{"formula": "TiMo2Ni", "sg": "R-3m", "xc": "r2SCAN+rVV10", "heat of formation [eV/atom]": 0.28}
{"formula": "C8H24Cl2AuN4O8", "sg": "P-1", "xc": "TM", "remark": "doubtful: it includes the strain energy of another functional's geometry", "heat of formation [eV/atom]": -0.18}
{"formula": "tetragonal SnCdBeSiP4", "sg": "I-4, No. 82", "xc": "HSE06 hybrid DFT", "heat of formation [eV/atom]": -0.21}
{"formula": "Ba3SSe2", "sg": "P-3m1", "xc": "r2SCAN meta-GGA", "heat of formation [eV/atom]": -2.40}
{"formula": "rhombohedral PbCdCl6", "sg": "R-3, No. 148", "xc": "DFT (PBEsol)", "heat of formation [eV/atom]": -0.82}
{"formula": "trigonal NiMo4W", "sg": "P3m1, No. 156", "xc": "DFT (PBEsol)", "heat of formation [eV/atom]": 0.37}
{"formula": "cubic ordered ScAs0.75P0.25", "sg": "Pm-3m, No. 221", "xc": "HSE06 hybrid DFT", "remark": "doubtful: it includes the strain energy of another functional's geometry", "heat of formation [eV/atom]": -1.62}
{"formula": "tetragonal CoFe6Si7", "sg": "P4/mmm, No. 123", "xc": "r2SCAN meta-GGA", "remark": "doubtful: it includes the strain energy of another functional's geometry", "heat of formation [eV/atom]": -0.28}